Compound & Space group & Functional & Birefringence & Refractive index & experiment \\
\hline
LiLuTi2O6 & R3 & HSE06, of the electrons alone, at long wavelengths & 0.177 & 2.033 & - \\
Cs6PtTe2 & P-62m & r2SCAN, of the electrons alone, at long wavelengths & 0.025 & 2.090 & - \\
La2STe2 & Cmc21 & r2SCAN, of the electrons alone, at long wavelengths & 0.066 & 2.801 & - \\
Rb2MoSe4 & Pnma & r2SCAN, of the electrons alone, at long wavelengths & 0.159 & 2.236 & - \\
KPZn & P63/mmc & r2SCAN, of the electrons alone, at long wavelengths & 0.840 & 2.617 & - \\
Hg(IO3)2 (mercuric iodate) & P21/c & r2SCAN, of the electrons alone, at long wavelengths & 0.159 & 2.198 & - \\
Ba2SrBr6 & I4/mmm & r2SCAN, of the electrons alone & 0.003 & 1.768 & - \\
wurtzite indium antimonide & - & HSE06+D3, of the electrons alone, at long wavelengths & 0.064 & 3.498 & InSb (F-43m): refractive index 4.1 (below the absorption edge) \\
ordered ZnBr3.5Cl0.5 & C2/c & r2SCAN, of the electrons alone, at long wavelengths & 1.007 & 2.102 & - \\